Simulation summary

Q: What does HSE06 on r2SCAN geometries give for the recoil ejection of SiF3 from the surface of Si(110):H (1 H per top Si) + 3.2 HF/nm² (center-of-mass impulse on SiF3 along the outward normal, with its Si atom 0.97 Å below the highest atom and 1 Si-Si bond to the substrate, cell area 1.25 nm², T = 0 K) (remark: the same calculation in r2SCAN missed its lab check on differences between elements' cohesive energies)?
A: The frozen-atom removal energy (to take neutral SiF3 far away with every atom frozen) is 3.20 eV.

Task: estimate the r2SCAN on r2SCAN+rVV10 geometries result for a C atom (bonded to 3 H and Si; C-Si 1.87 Å) of intact adsorbed SiMe2(NMe2)2 on F-terminated amorphous Al2O3 (7.2 F nm⁻²) (areal coverage of 0.90 per square nanometer) (remark: one small patch, and a learned potential made the glass; the surface is metastable, as it has a lower form).
Answer: Bader charge of C (ground state) -0.80 e, Bader charge of C (with the core hole, counting its charge) -1.42 e and adsorbate's gain of Bader electrons with the core hole (which overstates the charge transfer) 0.09

Task: estimate the optB88-vdW//rev-vdW-DF2 result for RuCl4(ad) → RuCl3(ad) + Cl(ad) on RuSi(110) (CsCl prototype, Ru/Si-terminated) with N(CH3)2 precoverage 4.1 nm⁻² (periodic surface cell of 0.97 square nanometres) (remark: the same calculation in rev-vdW-DF2 missed its lab check on clean surfaces' barriers; the saddle has no imaginary mode on a rigid slab; the surface itself rearranges; the layer rearranges into a higher form than its reference, and a lower one may exist).
Answer: energy of the transition state less that on the clean surface, both relative to the gas 2.57 eV

Task: estimate the r2SCAN molecular dynamics result for a recoiling P atom in InP (F-43m) (bonded to 4 In, 144-atom cell at 0 K, kicked about 3° off [100], 52° from pointing at a bonded neighbour, on a line that passes 1.9 Å from the In atom 4.5 Å ahead, one trajectory after a recoil of 10.9 eV).
Answer: time of the highest potential energy 88.5 fs, distance of the struck atom from its site (at the highest potential energy) 3.51 Å, closest In-In approach in the cell 2.76 Å, closest In-P approach in the cell 2.10 Å and closest P-P approach in the cell 2.01 Å

Task: estimate the HSE06 result for oxygen vacancy near the interface of silicon (111) with SiO2 (0.6 Å deep in the a-SiO2 layer measured from interface 1, bonded to 2 Si) (remark: one site in one model; this method missed its lab check).
Answer: isotropic Si-29 hyperfine coupling of the atom with the most spin (charge state +1) -208.0 MHz

Q: What does r2SCAN give for GaN (wurtzite), Li content 4.17% and Nb content 4.17% of cation sites (zero pressure, single Ga44Li2Nb2N48 SQS realization, uniform (no nucleation or domain walls) switching through the layered hexagonal structure) (remark: not checked against measurements)?
A: The switching barrier is 389.4 meV per formula unit, the energy of the reversed state relative to the start, with the dopants left in place is 2.8 meV per formula unit and the spontaneous polarization (half the charge switched along c) is 131.6 μC/cm².

Task: estimate the r2SCAN+rVV10 result for a Ti atom (in C6H18N3Ti; bonded to 3 N, and to O of the surface) of the adsorbed product of the step O-H* + Ti(NMe2)4 → O-Ti(NMe2)3* + HNMe2 on Si0.5Ge0.5(100) with all dimers as OH–Si–Ge–H, alternating in orientation along the row (areal coverage of 0.82 per square nanometer) (remark: one random arrangement of the alloy; the product may have lower forms).
Answer: bond length Ti-N 1.89 Å, bond length Ti-O (to the surface) 1.87 Å and height above the adsorbate-free surface's top heavy atom 1.8 Å

Task: estimate the PBEsol result for Zn diffusion along the coincidence interface of Ir(111) with Ti-terminated TiN(111) (matched at 16:13 surface cells, rotated by 13.9°, TiN strained by 0.8% and 0.8%) (remark: the same calculation in r2SCAN missed its lab check; an idealized interface; metastable, as the host can rebuild around the defect).
Answer: energy of the pair of substitutional Zn and a vacancy on Ir sites above the most stable state of Zn there 1.53 eV

Q: What does r2SCAN+rVV10 give for polar orthorhombic (Pca21) Hf0.5Zr0.5O2 with Ca on 6.25% of the cation sites and Ta on 12.5% of the cation sites (stress-free, Hf13Zr13Ta4Ca2O64 SQS supercell, one configuration) (remark: not checked against measurements)?
A: The Hill bulk modulus is 206 GPa and the Hill shear modulus is 108 GPa.

Q: What does HSE06 at r2SCAN's lattice give for Mn_Ga-P_N in wurtzite gallium mononitride (P63mc, #186) (charge +1, Cs but nearly C3v symmetry, local vibrational mode: the 3rd highest of 3, in a phonon gap) (remark: its lab check passed, but had no case like this)?
A: The harmonic wavenumber is 433 cm-1.

Task: estimate the HSE06-D3(BJ)//r2SCAN+rVV10 result for the reaction O-H* + AlMe3 → O-AlMe2* + CH4 (first ligand exchange) on α-cristobalite SiO2(101) with 2.4 –OSiMe3 and 2.4 OH per square nanometre (computational cell spanning 1.63 nm^2) (remark: not checked against measurements; includes a rearrangement after desorption).
Answer: desorption energy of the gaseous product -0.20 eV

Q: What does r2SCAN+rVV10//rev-vdW-DF2 give for Al(CH3)Cl2 on the θ-CuAl2(101) surface terminated by Al and Cu (remark: the same calculation in rev-vdW-DF2 missed its lab check on binding energies)?
A: The harmonic free energy of adsorption at 10 Pa (200 °C) is -0.34 eV, the harmonic free energy of adsorption at 10 Pa (300 °C) is -0.09 eV and the harmonic free energy of adsorption at 10 Pa (400 °C) is 0.17 eV.

Task: estimate the PBEsol result for germanium-doped Hf0.75Zr0.25O2, orthorhombic, space group Pbcn (No. 60), 3.12% cation-site doping (stress-free, Hf23Zr8GeO64 SQS supercell, one configuration) (remark: not checked against measurements).
Answer: energy relative to the polar Pca21 phase 56.7 meV per formula unit

Q: What does RPBE + transition-state theory with a kT/h prefactor give for an As dangling bond (backed by one Al, one Ga and one In) near the interface of Al2O3 on As-terminated In0.5Ga0.5As(001) (1.0 Å into the In0.5Ga0.5As from interface 2, the lower As-terminated (001) face of In0.5Ga0.5As against Al2O3, total charge 0, reaction: As-H + NH3 → As-NH2 + H2) (remark: one path at one site in one model; not checked against measurements)?
A: The log10 of the zero-point-corrected forward rate per second (at 125 °C) is -12.3, the log10 of the zero-point-corrected forward rate per second (at 400 °C) is -1.7, the log10 of the zero-point-corrected reverse rate per second (at 125 °C) is -1.2 and the log10 of the zero-point-corrected reverse rate per second (at 400 °C) is 4.8.

Task: estimate the r2SCAN + transition-state theory result for H interstitial in amorphous In-Sn-Zn-O (In:Sn:Zn = 1:1:1) (N = 150 atoms, sample 4) (remark: a learned potential made the glass; the activation energy is too high, to judge by measurements on In-Ga-Zn oxides).
Answer: log10 of the defect's diffusivity in cm²/s (charge +1, at 100 °C) -17.8, log10 of the defect's diffusivity in cm²/s (charge +1, at 200 °C) -14.3, log10 of the defect's diffusivity in cm²/s (charge +1, at 300 °C) -12.1 and log10 of the defect's diffusivity in cm²/s (charge +1, at 400 °C) -10.5

Task: estimate the r2SCAN with half a core hole result for an O atom (neighbours Ga at 1.80 Å (which has 4 O), Zn at 1.89 Å (4 O), In at 2.05 Å (5 O)) in amorphous mixed oxide of indium, gallium and zinc in the atomic proportions 1:2:1 (quenched structure 5 without defects, reorganized into a lower-energy form, spectrum broadened by 1 eV, energy scale aligned using the measured ZnO peak) (remark: such values missed their lab check; a learned potential made the glass).
Answer: onset of the O K-edge absorption (where the cross-section reaches 0.25 Mb) 531.96 eV, centroid of the O K-edge absorption (over 528 to 548 eV) 539.27 eV, peak energy of the O K-edge absorption (1st of 4 peaks) 534.8 eV, peak energy of the O K-edge absorption (2nd of 4 peaks) 536.3 eV, peak energy of the O K-edge absorption (3rd of 4 peaks) 538.6 eV and peak energy of the O K-edge absorption (4th of 4 peaks) 540.6 eV

Task: estimate the DD-RSH-CAM result for the point defect Re_Dy in dysprosium(III) oxide (Ia-3, #206) (8a site, CN = 6 (O), d_avg = 2.28 Å).
Answer: zero phonon line (electron capture at charge +2) 3.76 eV, relaxation energy (electron capture at charge +2) 1.10 eV, mean phonon energy (electron capture at charge +2) 82 meV, lower bound on the Huang Rhys factor (electron capture at charge +2) 13.4, classical barrier to nonradiative capture (electron capture at charge +2) 1.62 eV and emission peak if radiative (electron capture at charge +2) 2.66 eV

Task: estimate the r2SCAN+rVV10 result for one NO molecule in a-SiBCN containing 8 at.% H (Si28B24N54C8H10 cell) (at one cell's bottleneck, in a ring of 2 Si, 5 B, 2 C and 5 N atoms, centred 1.23 Å from the nearest atom of the undisturbed glass, closest contact O to H 1.81 Å, at the transition state) (remark: the glass is a bond-switching model; the search can miss sites where the gas takes an electron or reacts; for the intact gas, which may also react with the glass).
Answer: harmonic wavenumber of the guest with the glass held still (highest mode) 1790 cm-1, harmonic wavenumber of the guest with the glass held still (2nd highest mode) 340 cm-1, harmonic wavenumber of the guest with the glass held still (3rd highest mode) 330 cm-1, harmonic wavenumber of the guest with the glass held still (4th highest mode) 300 cm-1 and harmonic wavenumber of the guest with the glass held still (5th highest mode) 170 cm-1

Q: What does LAK on r2SCAN geometries give for an O atom (bonded to 2 In, 1 Ga and 1 Zn; 3.94 Å from the defect) at an O vacancy with one H 2.7 Å away (charge -1; as H on metal; the missing O was bonded to 1 In and 3 Zn; the metals nearest to the vacant site are Zn at 1.6 Å, Zn at 1.8 Å, In at 2.0 Å, Zn at 2.2 Å and Zn at 3.1 Å) in amorphous mixed oxide of indium, gallium and zinc in the atomic proportions 5:1:6 (remark: such values missed their lab check; a learned potential made the glass; it may ionize in a larger cell; metals trap two of the electrons, and in HSE06 such forms are almost never as stable as charge +1)?
A: The quadrupole coupling C_Q of ¹⁷O is 3.23 MHz.

Task: estimate the r2SCAN result for Au_Ti at the (0001) I2 stacking fault in titanium (P63/mmc, #194) (remark: this method missed its lab check; this method probably overstates the magnetism).
Answer: change in the fault energy per 1% of sites (estimated for a dilute random solution) -27.1 mJ/m²

Task: estimate the RPBE//rev-vdW-DF2 result for the splitting of an adsorbed H2 molecule into 2 H adatoms on N-precovered Ir(111), N coverage 5.8 nm⁻² (periodic surface cell of 1.03 square nanometres) (remark: the saddle is mainly another motion than the bond's breaking; the clean surface's value is doubtful).
Answer: energy of the transition state less that on the clean surface, both relative to the gas -0.02 eV

Q: What does PBEsol on r2SCAN geometries give for one impact of a neutral 50 eV Ar atom on clean (-111) surface of monoclinic HfO2 (tilted 30° from normal incidence, impact parameter 0.55 Å relative to Hf 1.2 Å under the top and 1.68 Å relative to O 0.6 Å under the top, 0 K) (remark: not checked against measurements; one trajectory, not a mean)?
A: The lasting energy change (of the relaxed slab and whatever left it, at rest, over the untouched slab and the free projectile) is 3.62 eV.

Q: What does r2SCAN + harmonic transition-state theory give for He_i diffusion in ruthenium oxide (P42/mnm, #136) (at 1 bar He, parallel to [001] (fastest direction), dilute-solution model ignoring compound formation) (remark: not checked against measurements; run without spin, though r2SCAN would give the crystal moments; rough, as the barrier is comparable to kT)?
A: The log10 of the permeability in atoms/(m s) (100 °C) is -15.4, the log10 of the permeability in atoms/(m s) (400 °C) is -1.5 and the log10 of the permeability in atoms/(m s) (800 °C) is 4.9.

Q: What does HSE06 give for O vacancy near the amorphous ZrO2/amorphous Al2O3 interface (4.1 Å deep in the a-Al2O3 layer measured from interface 1, bonded to 3 Al) (remark: one site in one model; includes a wider rearrangement of the stack; not converged with the cell's size; this method missed its lab check)?
A: The transition level above valence band of amorphous ZrO2 (+1/0) is 4.33 eV, the transition level below conduction band of amorphous ZrO2 (+1/0) is 0.73 eV, the transition level above valence band of amorphous Al2O3 (+1/0) is 4.24 eV and the transition level below conduction band of amorphous Al2O3 (+1/0) is 1.20 eV.